Computed values

PBEsol ΔSCF on r2SCAN+rVV10 geometries gives a surface Cu atom (bonded to 8 Cu, and to O of the adsorbate; 0.1 Å above the adsorbate-free surface's top heavy atom; one of 2 alike) beside intact adsorbed iPrOH on clean Cu(100) surface (adsorption density 0.99 nm⁻²) a Cu 2p3/2 BE (vs. EF, one-point calibration to experiment) of 932.40 eV and a Cu 2p3/2 CLS relative to the substrate component of -0.42 eV.
r2SCAN ΔSCF on r2SCAN+rVV10 geometries gives a surface Cu atom (bonded to O, and to Cl of the adsorbate; 0.8 Å below the adsorbate-free surface's top heavy atom; one of 2 alike) beside reacted Si2Cl6 (split into Cl4Si2 (on Cu and O) and 2 × Cl (on Cu)) on clean Cu2O(111) (adsorption density 0.81 nm⁻²) (remark: its lab check passed, but had no case like this; another termination may be more stable; the surface is metastable, as it has a lower form; its calibration, in a metal, may not carry over; other products may be lower; less sure for a transition metal in a compound) a Cu 2p3/2 core-level binding energy (CLBE, from the surface's pre-adsorption vacuum level, aligned to one measured peak) of 937.48 eV.